DFT results

Task: estimate the r2SCAN+rVV10 result for the etch step (*NH)2(*O)SiF + HF(g) + NH3(g) → (*NH)(*O)SiF2···*NH2 + NH3(g) (HF adding across the Si-N back bond, with NH3 as the proton's relay; NH in place of two of the site's O neighbours) on OH-covered SiO2 (101) surface (α-cristobalite model) with 4.9 (Si-O)3Si-OH groups per nm² (1.63 nm² cell) (remark: not checked against measurements; a proton is already shared or passed in the adsorbed state).
Answer: co-adsorption energy of both molecules before reaction (negative if bound) -1.54 eV